Calculated properties

zinc-blende GeSi in F-43m, Pt on Si's site, ordered model, neutral / PBEsol (partly with r2SCAN force constants) + T-matrix (remark: not checked against measurements; rough, as its electronic state depends on the k-points; the real, disordered material conducts heat much less well; rough, as an atom is too loosely held to be harmonic; the force constants are rough) / resonance frequency for phonon scattering 0.20 THz
pristine W(110) compared with an amorphous Si₃N₄ surface carrying 4.3 NH₂ and 4.3 NH groups per nm², initial uptake of Mo(CO)6 after the inhibitor 1,3-dimethylimidazol-2-ylidene (100 Pa; a layer with a one-molecule gap in each cell wherever it stays), precursor at 10 Pa / transition-state theory on optB88-vdW//r2SCAN+rVV10 (no better than guessing on published processes) (remark: r2SCAN+rVV10 missed its lab check on sticking probabilities; first steps on ideal surfaces, not a film's selectivity; one patch of a glass that a learned potential made; the slab has a lower form; this approach missed its lab check on selectivity; uptake on W(110) may be too high) / log10 of the uptake rate ratio of W(110) to Si₃N₄ at 150 °C 10.4 / log10 of the uptake rate ratio of W(110) to Si₃N₄ at 250 °C 9.2 / log10 of the uptake rate ratio of W(110) to Si₃N₄ at 350 °C 8.4
Si-I, diffusion of interstitial Ti, path: the lowest for long-range travel, charge 0 / r2SCAN (remark: an unconfirmed saddle; this method missed its lab check) / energy barrier to migration with the cell volume changed hydrostatically by -1.5% 1.912 eV / energy barrier to migration with the cell volume changed hydrostatically by +1.5% 1.727 eV / Em at -2% biaxial (001) in-plane strain, most favourable orientation 1.935 eV / Em at +2% biaxial (001) in-plane strain, most favourable orientation 1.688 eV / minimum hopping barrier among orientations at ε = -1% under uniaxial stress σ ∥ [110] 1.806 eV / minimum hopping barrier among orientations at ε = +1% under uniaxial stress σ ∥ [110] 1.734 eV
hydroxylated α-cristobalite SiO₂(101) (single silanols, 4.9 OH/nm²), band of the antisymmetric Mo-Cl stretch of Cl bonded to Mo (the higher in wavenumber of 2 such; one mode per cell) at the reacting site before the step O-MoCl4* + NH3 → O-MoCl3(NH2)* + HCl (earlier: MoCl5 binds at O-H and loses Cl as HCl), 1.6 nm² cell / PBEsol (remark: not checked against measurements) / infrared intensity per cell for polarization perpendicular to the surface 0.2 km/mol